r2SCAN+rVV10 predicts that Sc-doped tetragonal (P42/nmc) HfO2 with Sc on 6.25% of cation sites and compensating vacancies on 1.56% of O sites (clamped to the polar phase's (111) plane at +1% biaxial strain, in its own lowest orientation, one quasi-random Hf30Sc2O63 cell) (remark: the tetragonal cell is distorted, and is tetragonal only on average) has a mean bond length around Hf of 2.129 Å. r2SCAN+rVV10 gives Cr-doped monoclinic Hf0.5Zr0.5O2 (P21/c) with Cr on 18.8% of cation sites and charge-compensating vacancies on 4.69% of O sites (stress-free, one quasi-random Hf13Zr13Cr6O61 cell) a mean bond length around Hf of 2.115 Å.